First-principles data

Calculations on a neutral Hf vacancy (site 1 of 2) in Hf3ZrO8 [I-42m] (24-atom cell) with PBE yield a total magnetic moment per cell of 4 μB and a largest atomic spin magnetic moment of 0.407 μB.

With PBEsol, we obtain for Pb replacing Al in rhombohedral ordered Ga0.5Al0.5N [R3m, No. 160] (sublattice concentration 1/7) an energy of substitution of 5.92 eV.

Calculations on tetragonal BiCa4SbO [I4mm, No. 107] with PBEsol yield a V/N of 25.3 Å³ per atom.

Calculations on monoclinic SnZrN2Cl2 [C2/m, No. 12] with LAK yield a harmonic average of the effective mass of holes over crystal directions of 1.697 m₀.

Calculations on the (110) surface of galena (PbS) [Fm-3m] (8.3 Å film) with HSE06 yield a calculated minimum vertical band gap of 1.988 eV. Measurements on bulk PbS (rocksalt, Fm-3m) find a smallest direct gap of 0.41 eV (300 K).

With PBEsol, we obtain for hexagonal InH3O3 [P6_3/m, No. 176] a formation enthalpy of -1.23 eV per atom. When InH3O3 (Im-3) is measured, the formation enthalpy is -895 kJ/mol (298 K).

Calculations on the (0001) face of alpha-Ti (film thickness 4.6 Å) with WC (remark: doubtful: it includes the strain energy of another functional's geometry) yield a surface formation energy of 2.03 J m-2. Experiment gives Ti (P63/mmc) a mean surface energy of 1.7 J/m².

With PBE, we obtain for the (101) face of tetragonal WHfO4 [P4/mmm, No. 123] (film thickness 8.6 Å) (remark: doubtful: it includes the strain energy of another functional's geometry) a surface formation energy of 0.86 J m-2.

With SevenNet-0 (machine-learned potential), we obtain for monoclinic GaAlSc4YN7 [Cm, No. 8] a highest Γ-point phonon frequency of the simulation cell of 677.7 cm-1 and an energy relative to the composition-weighted average of YSc4Al2N7 and YSc4Ga2N7 in their Cm forms of -5.132 meV/atom.

Calculations on monoclinic VTaTiSi6 [P2, No. 3] with r2SCAN yield a lattice parameter along the a axis of 4.666 angstrom, a lattice constant b of 6.474 angstrom, a unit-cell parameter c of 4.688 angstrom, a ρ_calc of 6.049 g/cm3, a mean nearest-neighbor separation of 2.513 angstrom and an average distance from V to its 10 nearest neighbors of 2.631 angstrom.

With LDA, we obtain for Al2PAs [R3m] (remark: doubtful: it includes the strain energy of another functional's geometry) a formation enthalpy of -0.54 eV per atom.

With PET-OMAD-S (machine-learned potential), we obtain for trigonal Au3Ga2Ba [P-3m1, No. 164] an elastic Debye temperature θD of 165.5 K.

With PBEsol, we obtain for the (10-10) face of δ′-NbN (film thickness 7.7 Å) a surface formation energy of 2.52 J m-2.

Calculations on the (11-20) face of hexagonal WZrN2 [P-6m2, No. 187] (film thickness 5.5 Å) with PBEsol yield an electronic density of states near the Fermi level (within about 0.2 eV) of 0.215 states/eV per atom.

With WC, we obtain for the (100) face of orthorhombic ordered In0.4Ga0.6P [Imm2, No. 44] (film thickness 4.0 Å) an ionisation energy of 5.54 eV.

Calculations on the (110) face of tetragonal AlNiCoFe [P4mm, No. 99] (film thickness 4.1 Å) with EAM (force field) yield a surface formation energy of 1.59 J m-2.